The reaction SnH2* → Sn* + H2(g) (elimination from an adsorbed fragment; the group's H leaves with one of its own H atoms) bridging neighbouring atoms of two dimers in one row (Ge and Ge) on otherwise clean Ge(001)-2×1 (2.56 nm² cell) was studied in r²SCAN+rVV10 (remark: the surface rearranged as it relaxed), where its R(H-H) in the transition-state geometry, new bond equals 1.12 Å, its transition-state interatomic distance of the Sn–H bond broken in the reaction, smaller of two values equals 1.90 Å, its TS bond length of the longer of the two Sn–H bonds that are cleaved equals 2.04 Å and its lower bound on the TS imaginary frequency equals 1113 cm^-1.